First-principles data

Within r²SCAN, InGa3P4 (P3m1) (-1.2% biaxial strain in the (10-10) plane) (remark: without LO-TO splitting) is found to have a highest zone-center phonon of 394 cm⁻¹.
Cd3BeS2Se2 (R3m) was studied in PET-OMat-S (machine-learned potential) (remark: without LO-TO splitting), where its highest zone-center phonon equals 575 cm⁻¹.